A neutral Pd-site vacancy (next to 7 Ni and 5 Pd) in Ni4Pd3Co (Pm, no. 6) (32-atom cell) was studied in PBEsol, where its mean density of states in a window of roughly ±0.4 eV centred on E_F equals 1.371 states/eV per atom, its spin polarization near the Fermi level equals -63.12 %, its net spin magnetic moment per cell equals 21.86 μB and its largest atomic spin magnetic moment equals 1.964 μB.

Within HISS, the (110) surface of antifluorite Rb2O (Fm-3m) (4.7 Å film) is found to have a calculated electronic band gap of 1.96 eV.

TaSr2O4 (I4/mmm, no. 139) was studied in HSE06, where its calculated electronic band gap equals 0.00 eV.

Hf4C2AsS (P-6m2, no. 187) was studied in HSE06, where its calculated electronic band gap equals 0.00 eV.

Within r2SCAN+rVV10+SOC, IrCs3F6(010) surface (C2/m, no. 12) (6.4 Å film) (remark: doubtful: it includes the strain energy of another functional's geometry) is found to have a specific surface energy of 0.31 J/m².

Within r²SCAN, Mo2CrCN2(11-20) surface (P-6m2, no. 187) (8.5 Å film) is found to have a mean NN distance of 2.026 angstrom, a height difference between the highest and lowest nuclei in the film of 7.018 angstrom and a shortest interatomic distance d_min of 1.872 angstrom.

Within HSE06, a neutral In-on-Pt antisite defect (site 2 of 3) in InPt4La2Si3 (P-4m2, no. 115) (30-atom cell, from the pure elements) (remark: doubtful: it includes the strain energy of another functional's geometry) is found to have a formation energy of 1.68 eV.

Within r²SCAN, a (010) film of Cr2B (about 7 Å thick, with Mo for the outermost Cr) (remark: doubtful) is found to have a work function of 3.60 eV.

Mo2LaSi2C (P4/mmm, no. 123) was studied in PBEsol, where its mean density of states in a window of roughly ±0.4 eV centred on E_F equals 0.511 states/eV per atom, its Hill-averaged shear modulus G_H equals 109.8 GPa, its Young's modulus (Voigt–Reuss–Hill average) equals 273.8 GPa, its second-order elastic constant C11 equals 405.7 GPa, its second-order elastic constant C12 equals 91.09 GPa and its second-order elastic constant C13 equals 85.80 GPa.

A neutral Pt-site vacancy in Pt2BaAs2 (I4/mmm, no. 139) (25-atom cell) was studied in r²SCAN, where its mean density of states in a window of roughly ±0.4 eV centred on E_F equals 0.395 states/eV per atom.

A Cr-on-Cu substitution in kapellasite (H6Cu3ZnO6Cl2) (1 in 6) was studied in r²SCAN, where its net spin magnetic moment per cell equals 7 μB.

Within PBEsol, the (110) surface of Rh5CuAl4 (P4/mmm) (4.2 Å film) is found to have a mean density of states in a window of roughly ±0.2 eV centred on E_F of 0.680 states/eV per atom.